Simulation summary

r2SCAN meta-GGA run on oxygen interstitial (O_i) in amorphous In-Ga oxide with In:Ga = 1:5, at a site where it rests at charge 0 as a peroxide ion, with O bonded to Ga at 1.97 Å, Ga at 2.01 Å, and O bonded to Ga at 1.92 Å, Ga at 2.02 Å, Fermi level at the conduction band minimum, against ½O2 (remark: a learned potential made the glass; not checked against measurements, and a related check on crystals missed; one site in one model; includes a lasting rearrangement of the glass) finished: formation energy (charge -2) = -1.68 eV
LAK on r²SCAN geometries run on wurtzite CdS (P63mc) with Ga on 2.78% of the Cd sites (5.5×10²⁰ cm⁻³), periodic array of neutral dopants, at the undoped r2SCAN+rVV10 lattice, no spin-orbit coupling (remark: not checked against measurements) finished: number of free electrons per dopant = 1
r²SCAN+rVV10 run on polar orthorhombic (Pca21) HfO2 with Er on 6.25% of the cation sites and compensating vacancies on 1.56% of the O sites, (001) film at +2% biaxial strain, one quasi-random Hf30Er2O63 cell, uniform polarization reversal with oxygen crossing the cation planes, through Pbcm finished: mean travel of the anions relative to the cations = 0.729 Å, effective charge of an anion over its travel = -2.09 e
transition-state theory on RPBE with r²SCAN+rVV10's prefactor run on single Pt adatom at a densely packed step edge of Al(100) (remark: the same calculation in r2SCAN+rVV10 missed its lab check on barriers; the prefactor is assumed, and may be tenfold off; only a scale, as the barrier is under 3 kT) finished: rate per path of hopping on the terrace (25 °C) = 1.3e+12 s⁻¹, rate per path of hopping on the terrace (100 °C) = 1.6e+12 s⁻¹, rate per path of hopping on the terrace (250 °C) = 1.9e+12 s⁻¹, rate per path of hopping on the terrace (400 °C) = 2.2e+12 s⁻¹
HSE06 hybrid DFT run on As1 Ga1, (Ga_As–S_As) defect complex, charge 0, spin 1/2, about C1 symmetry, nucleus: Ga with 1 Ga at 2.38 Å, 2 As at 2.47 to 2.49 Å and 1 S at 2.52 Å, 2.38 Å from the atom with the most spin (remark: sensitive to the k-mesh; the isotropic part lacks core polarization) finished: isotropic ⁶⁹Ga hyperfine coupling a = -53.5 MHz, axial ⁶⁹Ga hyperfine coupling b (A∥ = a + 2b) = 5.66 MHz
HSE06-D3(BJ)//r²SCAN+rVV10 with a ωB97M-V cluster correction run on (101)-oriented alpha-cristobalite SiO2 with a silanol number of 4.9 OH/nm2 (all single silanols), reaction O-Al(OiPr)2* + H2O → O-Al(OH)(OiPr)* + iPrOH (co-reactant's ligand exchange; following O-H* + Al(OiPr)3 → O-Al(OiPr)2* + iPrOH; the grafted Al is bonded to one O and one OH of the surface), 1.63 nm² cell (remark: r2SCAN+rVV10 missed its lab check on barriers; the path ends above the lowest product, and the step's own rise may be far lower) finished: overall barrier (largest rise from any state to a later one, desorption included) = 2.13 eV
r2SCAN meta-GGA run on Ga1 P1, (N_P–Si_Ga) defect complex, charge 0, C3v symmetry, atom: the defect's N, with 1 Si and 3 Ga as neighbours finished: single-atom (Einstein) wavenumber (stiffest axis, with all other atoms held) = 481 cm-1, single-atom (Einstein) wavenumber (middle axis, with all other atoms held) = 363 cm-1, single-atom (Einstein) wavenumber (softest axis, with all other atoms held) = 362 cm-1
r²SCAN-D4//rev-vdW-DF2 run on solid Os(C5Me5)(C10H11) (C10H11 has SMILES [CH2-]C(C)=Cc1ccccc1), molecular crystal, space group P21/c, 4 formula units per primitive cell, hypothetical packing copied from the Ru analogue (remark: the same calculation in rev-vdW-DF2 missed its lab check on differences between like compounds) finished: static sublimation energy (no vibrations) = 108.0 kJ/mol, sublimation enthalpy at 298 K (estimated as the static energy minus 2RT) = 103.0 kJ/mol, D4 dispersion part of the static sublimation energy = 76.7 kJ/mol
LAK on r²SCAN geometries run on amorphous oxide of In and Ga in the atomic ratio 3:1, O atom (bonded to 2 In and 1 Ga; 3.57 Å from the defect) at interstitial H (charge -1; as a hydroxyl; nearest metals In at 2.5 Å, In at 2.5 Å, In at 2.8 Å, In at 3.0 Å and In at 3.3 Å) (remark: such values missed their lab check; a learned potential made the glass; it may ionize in a larger cell; metals trap two of the electrons, and in HSE06 such forms are almost never as stable as charge +1; includes a lasting rearrangement of the glass) finished: quadrupole coupling C_Q of ¹⁷O = 5.16 MHz
r2SCAN meta-GGA run on polar orthorhombic (Pca21) ZrO2 with Zn on 3.12% of the cation sites and compensating vacancies on 1.56% of the O sites, clamped to the polar phase's (001) plane at +2% biaxial strain, in its own lowest orientation, one quasi-random Zr31ZnO63 cell (remark: not checked against measurements) finished: calculated band gap (counting any defect levels) = 3.95 eV
one-shot HSE06 on r²SCAN+rVV10 orbitals and geometries run on free-standing rutile (P42/mnm) TiO2(110) slab with 6 cation layers, 2×1 cell, bare, doped with 1 Zr for Ti per 38 Å² cell, dopants in the outermost cation layer (remark: not checked against measurements; one-shot gaps come out too wide in this compound; the k-mesh can miss a band edge) finished: electron affinity (face near the dopants) = 4.09 eV, electron affinity (far face) = 4.42 eV, calculated band gap (counting any surface states) = 3.92 eV
RPBE//rev-vdW-DF2 run on the reaction SiFI3* → SiI3* + F* on Si-terminated HfSi(210) (axes b < c < a) (remark: an adsorbate has partly split; it probably has a faster way to split) finished: activation barrier from the adsorbed reactant = 1.33 eV
G0W0@ωB97X-D3(BJ)//ωB97X-D3(BJ) run on gaseous GeMe3(CF3), name: trimethyl(trifluoromethyl)germane finished: binding energy of occupied level 1 (counted from the highest, with levels of like energy grouped) = 11.2 eV, binding energy of occupied level 2 (counted from the highest, with levels of like energy grouped) = 11.2 eV, binding energy of occupied level 3 (counted from the highest, with levels of like energy grouped) = 14.3 eV, binding energy of occupied level 4 (counted from the highest, with levels of like energy grouped) = 14.4 eV, binding energy of occupied level 5 (counted from the highest, with levels of like energy grouped) = 14.6 eV, binding energy of occupied level 6 (counted from the highest, with levels of like energy grouped) = 14.7 eV
one-shot HSE06 on r²SCAN+rVV10 orbitals and geometries run on free-standing rutile (P42/mnm) GeO2(101) slab with 6 cation layers, in-plane lattice relaxed, with areas as cut, bare (remark: not checked against measurements; the k-mesh can miss a band edge) finished: electron affinity (from the bulk band edge, mean of both faces) = 5.20 eV
HSE06 hybrid DFT run on monoclinic HfO2, (La_Hf–W_Hf) defect complex, charge -2, spin 3/2, about C1 symmetry, nucleus: O with 3 Hf at 2.03 to 2.13 Å, 2.86 Å from the atom with the most spin finished: net p spin on the atom (in its PAW sphere) = 0.015 electrons
r²SCAN+rVV10 run on W(110) with 0.9 I per nm² on its terrace, etch step *W + *I → WI(g) (the W is an adatom, and takes I from the terrace), 1.13 nm² cell (remark: not checked against measurements) finished: reaction energy (to the adsorbed products, before desorption) = 0.53 eV
HSE06 on r²SCAN geometries run on amorphous oxide of In and Zn in the atomic ratio 1:3, O atom (bonded to 2 In and 2 Zn; 3.18 Å from the defect) at an O vacancy with one H 3.4 Å away (charge -1; as H on metal; the missing O was bonded to 3 In and 1 Zn; the metals nearest to the vacant site are In at 1.7 Å, Zn at 2.0 Å, Zn at 2.2 Å, Zn at 2.7 Å and Zn at 3.0 Å) (remark: such values missed their lab check; a learned potential made the glass; it may ionize in a larger cell; metals trap two of the electrons, and in HSE06 such forms are almost never as stable as charge +1) finished: quadrupole coupling C_Q of ¹⁷O = 3.13 MHz
r²SCAN on HSE06 geometries run on baddeleyite (ZrO2), (Ga_Zr–Ta_Zr) defect complex, charge -1, spin 1/2, about C1 symmetry, nucleus: O with 1 Ga at 2.07 Å, 2 Zr at 2.17 to 2.42 Å and 1 Ta at 2.22 Å, 2.22 Å from the atom with the most spin finished: quadrupole coupling eQVzz/h of ¹⁷O = -2.43 MHz, net spin on the atom (in its Voronoi cell) = 0.028 electrons
optB86b-vdW on r²SCAN geometries run on ScAl [Pm-3m], K migration by the vacancy mechanism, on Sc's site, paired with a vacancy of Sc, rich limits set by the pure elements or spontaneous vacancies, ignoring other compounds (remark: the same calculation in r2SCAN missed its lab check; the whole cell distorts, so it may depend on the cell's size; may not be converged with the cell's size; an upper bound; diffusion in real samples may be far faster) finished: activation energy of diffusion with equilibrium vacancies (Sc-rich) = 2.80 eV, activation energy of diffusion with equilibrium vacancies (Al-rich) = 1.85 eV
ωB97X-D3(BJ) run on transition state for gas-phase oxidative addition of CH3CH2I to IrCl(CO)3 to give Ir(C2H5)ClI(CO)3, singlet path finished: magnitude of the imaginary frequency = 482 cm-1, total Hirshfeld charge on the first reactant's atoms = -0.08 e
r2SCAN meta-GGA run on a-InGaZnO (In:Ga:Zn = 3:1:1), In atom (with a share of the trapped electrons; neighbours O at 2.11, 2.17, 2.40 and 2.42 Å; nearest metal Zn at 2.57 Å; 2.39 Å from the defect) at an O vacancy holding one H (charge -1; as H on metal; the missing O was bonded to 2 In and 2 Zn; nearest metals Zn at 1.7 Å, Zn at 1.9 Å, In at 2.4 Å, Zn at 2.5 Å and Ga at 3.2 Å) (remark: such values missed their lab check, which had only other elements; a learned potential made the glass; it may ionize in a larger cell; metals trap two of the electrons, and in HSE06 such forms are almost never as stable as charge +1; includes a lasting rearrangement of the glass; the sign means little, as η is near 1) finished: quadrupole coupling C_Q of ¹¹⁵In = 350 MHz, field-gradient asymmetry η = 0.94
r²SCAN+rVV10 run on pseudomorphic Ni overlayer on clean cubic TaN(100), 1 monolayer (remark: depends on the slab's thickness, as the crystal is unstable; includes a change of the substrate itself; a soft, vacancy-free slab, unlike the real crystal) finished: magnitude of the top layer's Hirshfeld spin moment per atom = 0.65 μB, top layer's d-band centre relative to the Fermi level = -1.75 eV
HSE06 hybrid DFT run on Al1 Ga3 P4 [P-43m, no. 215], O_P, an ordered alloy (remark: a charge may not be stable; this method missed its lab check) finished: transition level above valence band (+1/0) = 1.47 eV, transition level below conduction band (+1/0) = 0.81 eV, transition level above valence band (0/-1) = 1.50 eV, transition level below conduction band (0/-1) = 0.79 eV
detailed balance with unit sticking on optB88-vdW//rev-vdW-DF2 run on CH2CCHCCH(ads) on the mixed Sc–Si termination of ScSi(010) (unit cell edges c < a < b) (remark: the same calculation in rev-vdW-DF2 missed its lab check on binding energies) finished: log10 of the desorption rate constant in s⁻¹ (200 °C) = -18.8, log10 of the desorption rate constant in s⁻¹ (300 °C) = -12.1, log10 of the desorption rate constant in s⁻¹ (400 °C) = -7.5
rev-vdW-DF2 run on ZrSSe (S-Zr-Se upward) on ZrSe2, AbC AcB stacked heterobilayer, sites lettered from the bottom, anions in capitals, strained to a common lattice (remark: not checked against measurements; sensitive to the choice of valence shells) finished: interlayer spacing between the facing atomic planes = 3.027 Å
HSE06 on r²SCAN geometries run on amorphous In-Ga oxide (In:Ga = 2:1), Ga atom (bonded to 4 O; 3.11 Å from the defect) at interstitial H (charge -1; as H on metal; nearest metals Ga at 1.6 Å, In at 2.1 Å, Ga at 3.0 Å, Ga at 3.1 Å and Ga at 3.4 Å) (remark: such values missed their lab check; a learned potential made the glass; usually not the lowest form at this charge) finished: quadrupole coupling C_Q of ⁷¹Ga = -17.4 MHz
DFT (PBEsol) run on wurtzite GaN alloyed with Zn and Ge at 25% and 25% of the cation sites, respectively, stress-free, one quasi-random Ga24Zn12Ge12N48 cell, single domain (remark: not checked against measurements) finished: piezoelectric constant e33 = 0.66 C/m², piezoelectric constant e31 = -0.38 C/m², piezoelectric constant e15 = -0.27 C/m², piezoelectric constant e31,f of a clamped film = -0.55 C/m²
HSE06 hybrid DFT run on monoclinic Ga2O3, (N_O–Zn_Ga) defect complex, charge +2, spin 1, on the Ga site with 4 O at a mean 1.84 Å and the O site with 3 Ga at a mean 1.91 Å, about C1 symmetry, nucleus: N with 1 O at 1.27 Å and 1 Zn at 2.20 Å, part of the defect and with the most spin (remark: the ground state is unsure) finished: principal ¹⁴N hyperfine value (smallest in size) = -15.0 MHz, principal ¹⁴N hyperfine value (middle in size) = 40.6 MHz, principal ¹⁴N hyperfine value (largest in size) = 44.3 MHz, core-polarization part of the isotropic ¹⁴N hyperfine coupling = -36.7 MHz
r2SCAN meta-GGA run on a-InGaZnO (In:Ga:Zn = 2:1:3), O atom (bonded to 1 In, 1 Ga and 2 Zn; 2.80 Å from the defect) at an O vacancy holding one H (charge +1; as H on metal; the missing O was bonded to 2 In and 2 Zn; nearest metals Zn at 2.0 Å, In at 2.3 Å, In at 2.3 Å, Zn at 3.0 Å and Zn at 3.1 Å) (remark: such values missed their lab check; a learned potential made the glass) finished: quadrupole coupling C_Q of ¹⁷O = 2.65 MHz, field-gradient asymmetry η = 0.40
DD-r²SCAN run on O1 Zn1, Sn_Zn, net spin 0 μB at charge +2 and 1 μB at charge +1 (remark: such values missed their lab check) finished: vertical photoionization energy (electron release from charge +1) = 1.09 eV, vertical emission energy if radiative (hole capture at charge +1) = 2.26 eV
DFT (PBEsol) run on single V adatom on a MoSe2 monolayer (remark: the same calculation in r2SCAN+rVV10 missed its lab check on metal adatoms; a closer site of lower spin may have been missed) finished: adsorption energy from the free atom (negative if bound) = -2.419 eV
optB86b-vdW on r²SCAN geometries run on RhAl [Pm-3m], Ti migration by the vacancy mechanism, on Al's site, paired with a vacancy of Al (remark: the same calculation in r2SCAN missed its lab check) finished: activation energy of diffusion at a fixed vacancy concentration = 2.61 eV